Computed values

first saddle point for oxidation of the Ge-Si bond of GeH(SiH3)2-SiH3, a cluster model of SiGe, by the ClO⁻ anion in water, 3 further explicit waters, etchant at 1 mol/L, multistep oxidation; at this point: Si-O forms by ωB97M-V/SMD//B3LYP-D4 => Wiberg bond index of the Ge–Si bond to the leaving group 0.96, q_IAO(central Ge) -0.13 e, leaving Si atom charge (IAO) 0.49 e
second intermediate in the aqueous oxidation of the Ge-Si bond of Ge(OH)2F-SiH3 (a cluster model of SiGe) by HO2⁻, 3 further explicit waters, etchant at 1 mol/L, multistep oxidation; at this point: with the bond whole by ωB97M-V/SMD//B3LYP-D4 => Wiberg bond index of the Ge–Si bond to the leaving group 0.42, q_IAO(central Ge) 1.08 e, leaving Si atom charge (IAO) 0.81 e
first saddle point for oxidation of the Ge-Si bond of GeH(OH)2-SiH3, a cluster model of SiGe, by the ClO⁻ anion in water, 3 further explicit waters, etchant at 1 mol/L, multistep oxidation; at this point: Si-O forms by ωB97M-V/SMD//B3LYP-D4 => Wiberg bond index of the Ge–Si bond to the leaving group 0.90, q_IAO(central Ge) 0.98 e, leaving Si atom charge (IAO) 0.45 e